Computed values

formula & space group & case & theory & remark & result \\
\hline
silanol-terminated SiO2 (α-cristobalite, (101) face) with 4.9 single ≡Si–OH sites per nm² & - & C atom (bonded to 3 C and La; one of 3 alike) of intact adsorbed La(iPrCp)3, coverage 0.61 per nm² & r2SCAN ΔSCF on r2SCAN+rVV10 geometries & not checked against measurements; less sure, as electrons probably drifted into a level that the hole pulls down & core-level C 1s binding-energy shift (relative to C bonded to 3 C and La in gaseous La(iPrCp)3) -0.36 eV; final-state (screening) part of the C 1s shift (relative to C bonded to 3 C and La in gaseous La(iPrCp)3) -0.57 eV \\
the gas-phase dissociative electron attachment e⁻ + TeO3 → TeO2 + O⁻ & - & - & r2SCAN-D4//ωB97X-D3(BJ) & not checked against measurements & thermodynamic energy threshold E_thr at 0 K 0.51 eV \\
low-density a-InGaZnO4 (ρ = 5.53 g/cm³) & - & O atom (bonded to 1 In and 2 Ga; 2.45 Å from the defect) at an O vacancy (charge 0; the missing O was bonded to 2 Ga and 3 Zn; nearest metals Zn at 1.7 Å, Ga at 1.7 Å, Ga at 2.3 Å, Zn at 2.4 Å and Zn at 2.5 Å) & HSE06 on r2SCAN geometries & such values missed their lab check; a learned potential made the glass & ¹⁷O quadrupole coupling C_Q (eQV_zz/h) 5.32 MHz \\
the gas-phase dissociative ionization e⁻ + GeH2(NMe3) → GeH2⁺ (as loosely held pieces) + NMe3 + 2 e⁻ & - & - & CCSD(T)//ωB97X-D3(BJ) & not checked against measurements & thermodynamic energy threshold E_thr at 0 K 10.13 eV \\
HfSiO4 & I41/amd & N on O's site, charge -1, Cs symmetry & HSE06 at r2SCAN's lattice & - & N–Si bond length at the defect 1.646 angstrom \\
adsorbate-free Cu(111) surface & - & ordered monolayer of the amine C18H39N (R-NH2 → RNH2*, R = octadecyl) & BEEF-vdW on rev-vdW-DF2 geometries & this kind of calculation missed its lab check & packing density with the lowest energy per molecule among 3.64, 4.55 and 5.21 4.55 molecules/nm² \\
gas-phase dissociative electron attachment e⁻ + AlEtCl2 → AlCl2 + C2H5⁻ & - & - & ωB97M-V//ωB97X-D3(BJ) & not checked against measurements & thermodynamic energy threshold E_thr at 0 K 3.66 eV \\
BaAg5 & No. 191 & - & LAK & not checked against measurements & G/A (ballistic) across (0001) 0.676 ×10¹⁵ S/m²; G/A (ballistic) across (10-10) 0.372 ×10¹⁵ S/m²; G/A (ballistic) across (11-20) 0.392 ×10¹⁵ S/m²; G/A (ballistic) across (10-11) 0.580 ×10¹⁵ S/m²; orientation-averaged ballistic conductance per unit area 0.499 ×10¹⁵ S/m² \\
gaseous HfCp2Me & - & name: bis(cyclopentadienyl)(methyl)hafnium & ωB97M-V//ωB97X-D3(BJ) & not checked against measurements & first vertical ionization energy 5.59 eV; adiabatic IE 5.55 eV \\
bare TiN(100) & - & reaction [C2HN3]H* + RuO4 → [C2HN3]ORuO2(OH)* at a full inhibitor layer of 1,2,4-triazole (bound by triazole → C2H2N3* + ½ H2; 5.6 per nm²), 1.78 nm² cell & r2SCAN+rVV10 & - & Bader charge of the reacting C atom at the transition state 1.04 e; Bader charge of the reacting H atom at the transition state 0.12 e \\
sapphire (Al2O3) & - & point defect Cu_Al, charge +1, spin 1/2, about C1 symmetry, nucleus: Cu with 6 O at 1.86 to 1.99 Å, part of the defect and with the most spin & r2SCAN on HSE06 geometries & not checked against measurements & ⁶³Cu quadrupole coupling constant CQ -50.6 MHz \\
migration of atomic hydrogen out toward the stepped (211) face of iridium & - & 1.4 H atoms/nm², from its most stable site 2.15 to 4.3 Å deep to that up to 2.15 Å deep, no tunneling & rev-vdW-DF2 + harmonic transition-state theory & - & log₁₀ k (T = 200 °C, k in s⁻¹) 7.3; log₁₀ k (T = 300 °C, k in s⁻¹) 8.2; log₁₀ k (T = 400 °C, k in s⁻¹) 8.8 \\
bare Ge(100), with buckled dimers (p(2×2)) & - & 1.28 nm² cell & r2SCAN+rVV10 & - & vacuum-referenced valence-band maximum (VBM) of the slab -4.97 eV; absolute conduction band edge energy of the slab (vacuum scale) -4.65 eV \\
gas-phase dissociative ionization e⁻ + AlEt2Cl → AlEtCl + C2H5⁺ + 2 e⁻ & - & - & ωB97M-V//ωB97X-D3(BJ) & not checked against measurements & thermodynamic energy threshold E_thr at 0 K 11.34 eV \\
gas-phase dissociation VCp2⁺ → VCp + Cp⁺ & - & - & ωB97M-V//ωB97X-D3(BJ) & not checked against measurements & dissociation energy at 0 K 6.74 eV \\
monoclinic HfO2 & No. 14 & point defect N_O, on the O site with 3 Hf neighbours at a mean 2.08 Å, net spin 1 μB at charge +6 and 0 μB at charge +5, in a metastable form at charge +5 & HSE06 & it has rearranged away from the named sites; an unsure charge correction & mass-weighted displacement ΔQ between charge states +6 and +5 3.59 amu^½ Å; largest shift in atomic position between the relaxed +6 and +5 charge states 0.41 angstrom \\
IrAl & No. 221 & S trapped at a vacancy of Ir, S next to 8 Al and 1 Ir, including the vacancy's formation, S taken from S2 gas, removed Ir referred to the pure element & r2SCAN & not checked against measurements; the real crystal is probably full of vacancies, unlike this ideal one & heat of solution without zero-point correction 3.27 eV; heat of solution with zero-point correction 3.29 eV \\
H interstitial at the (110) twin boundary in MnP-type NiSi & - & one solute atom per 0.68 nm² & r2SCAN & not checked against measurements; the fracture surfaces are metastable & Rice-Wang strengthening energy per solute atom (positive = strengthening, negative = embrittling), solute in its most stable site on either fracture surface -1.39 eV; change in the Griffith work of interfacial separation due to the solute (most stable site on either fracture surface) -0.33 J/m²; solute segregation energy to the free surface of NiSi, interstitial bulk reference, most favourable site on either fracture surface (negative favours segregation) -1.45 eV \\
O at the (11-22)[1-100] symmetric tilt grain boundary in hcp Ru & - & interstitial, 4.23 solute atoms per nm² & r2SCAN & - & nearest-neighbor O-Ru distance (shortest) 1.93 angstrom; Q_Bader of solute O -1.03 e; solute-induced expansion normal to the boundary (relative to the clean boundary) 0.21 angstrom \\
tetragonal P42/nmc HfO2 with Y and Nb substituting 6.25% and 6.25% of the cations, respectively & - & clamped to the polar phase's (001) plane at 0% biaxial strain, in its own lowest orientation, one quasi-random Hf28Y2Nb2O64 cell & r2SCAN & not checked against measurements; the tetragonal cell is distorted, and is tetragonal only on average & short lattice constant of the pseudocubic cell 5.043 angstrom; intermediate pseudocubic lattice constant 5.086 angstrom; long-axis lattice parameter of the pseudocubic cell 5.257 angstrom \\
interstitial Cu atom in fluorinated silicate glass (SiOF) containing 7% F & - & Fermi level at mid-gap & DD-PBE0 on r2SCAN geometries & not checked against measurements; the glass is a bond-switching model & energetically favoured charge state 1 e \\
N at the Σ5 (210)[001] symmetric tilt grain boundary in bcc Mo & - & one solute atom per 0.89 nm² & PBEsol & only its sign in r2SCAN was checked against measurements & free-surface minus interface segregation energy per solute atom (Rice-Wang, negative = embrittling), with the solute at its as-cleaved surface site -0.39 eV \\
gas-phase dissociative ionization e⁻ + Ru(cod)(CO)3 → Ru(cod)(CO)2 + CO⁺ + 2 e⁻ & - & cod: 1,5-cyclooctadiene & ωB97M-V//ωB97X-D3(BJ) & not checked against measurements & thermodynamic energy threshold E_thr at 0 K 15.60 eV \\
diamond cubic Si & Fd-3m & Pt on Si's site, charge -1, spin 1/2, about C1 symmetry, nucleus: Si with 4 Si at 2.35 to 2.36 Å, 3.73 Å from the atom with the most spin & PBEsol on HSE06 geometries & not the lowest state that a search found; the ground state is unsure; the isotropic part lacks core polarization & ²⁹Si isotropic hf coupling (Axx + Ayy + Azz)/3 -20.3 MHz; ²⁹Si anisotropic HFCC A_aniso (A∥ = A_iso + 2A_aniso) -2.25 MHz \\
sinoite (Si2N2O) & - & point defect Cu_Si, in its lowest form at each charge & DD-r2SCAN & not checked against measurements & relaxation volume ΔV_rel of the -3 charge state, Fermi energy at the valence band edge 16.9 Å³; defect relaxation volume in charge state -3 at EF = E_CBM -13.5 Å³; biaxial strain coefficient of the formation energy ((001) plane, tensile strain positive) in charge state -3, Fermi energy at the valence-band maximum -274 meV/%; formation energy change per unit tensile strain under [100] uniaxial stress, q = -3, EF at the valence band maximum -156 meV/% \\
CdI2-type HfS2 & - & point defect Al_i & r2SCAN+rVV10 & - & nearest-neighbour distance dNN of Al (neighbour: S), charge +3 2.45 angstrom \\
the reaction AlCpI2* → AlCpI* + I* on Al/Co-terminated CoAl(110) & - & - & rev-vdW-DF2 & this method missed its lab check; a bond is so stretched that an adsorbate may be little more than its pieces; close to its periodic image, so may depend on the cell's size; the barrier may be far too high, as the path may not begin at the reactant's lowest pose; no saddle was found on the path & barrier along the proposed path, relative to the adsorbed reactant 0.46 eV \\
As2Se3 & C2/m & interstitial C & DD-RSH-CAM & - & nearest-neighbour distance dNN of C (neighbour: As), charge +4 1.94 angstrom; nearest-neighbour distance dNN of C (neighbour: Se), charge +2 1.95 angstrom; nearest-neighbour distance dNN of C (neighbour: Se), charge -2 1.90 angstrom \\
an isolated pair of neutral Mo and Pt atoms & - & lowest electronic state found, classical scattering by the repulsive part of the potential, by centre-of-mass energy & scalar-relativistic PBE0 & not checked against measurements & momentum-transport cross section for collisions at 100 eV 4.95 Å²; momentum-transport cross section for collisions at 300 eV 3.34 Å²; momentum-transport cross section for collisions at 1000 eV 1.99 Å²; momentum-transport cross section for collisions at 3000 eV 1.12 Å² \\
adsorbate-free Pt(111) & - & one impact of a neutral 14.3 eV Xe atom, incident at 45° from the normal, on a line that passes 0.94 Å from Pt at the top and 1.90 Å from Pt at the top, slab at 0 K, depths below the host's highest atom, negative above it & r2SCAN molecular dynamics & one trajectory, not a mean & projectile nearest-neighbour distance after 1.3 fs 4.44 angstrom; projectile nearest-neighbour distance after 16.5 fs 3.83 angstrom; projectile nearest-neighbour distance after 30.6 fs 3.30 angstrom; projectile nearest-neighbour distance after 44.7 fs 2.81 angstrom; projectile nearest-neighbour distance after 59 fs 2.42 angstrom; projectile nearest-neighbour distance after 74 fs 2.23 angstrom \\
organosilicate glass (SiCOH) with CH2 as a quarter of its bridges (modelled as Si32C16O48H32) & - & reaction Si-O + HBr → Si-Br + H-O of one molecule with one Si-O bond, at one 1.6 Å bond picked as typical, with the attacked Si bonded to 4 O, and the leaving O to 2 Si at an angle of 158° to the bond, in the product & r2SCAN+rVV10 & the glass is a bond-switching model; the attacked bond doesn't fully break & QTAIM charge of the attacked Si center 3.19 e; QTAIM charge of the leaving O atom -1.53 e; AIM charge on the bromine atom from the reactant molecule -0.70 e; Bader charge of the transferred hydrogen 0.67 e \\
SrAg2 & No. 74 & r2SCAN structure, axes a < b < c & LAK + Boltzmann transport with a constant mean free path & not checked against measurements & transverse ordinary magnetoresistance Δρ/ρ0 (three-axis mean, B × mean free path = 100 T·nm) 2.1 %; transverse ordinary magnetoresistance Δρ/ρ0 (three-axis mean, B × mean free path = 1000 T·nm) 51 %; ordinary (orbital) longitudinal magnetoresistance averaged over three axes at a field–mean-free-path product of 100 T nm 1.2 %; ordinary (orbital) longitudinal magnetoresistance averaged over three axes at a field–mean-free-path product of 1000 T nm 17 % \\